Computed values

ReTa (space group Cmmm), neutral rhenium on the tantalum site, 32-atom simulation cell by DFT (LDA) => density of states within about 0.4 eV of the Fermi energy 0.583 states/eV per atom
CrNaN2 (space group I-42d), neutral sodium-site vacancy, 32-atom simulation cell by DFT-r2SCAN => density of states within about 0.4 eV of the Fermi energy 0.250 states/eV per atom, spin polarization near the Fermi level 92.52 %, net spin magnetization integrated over the cell 6.998 μ_B, largest single-site spin moment (m_max) 1.202 μ_B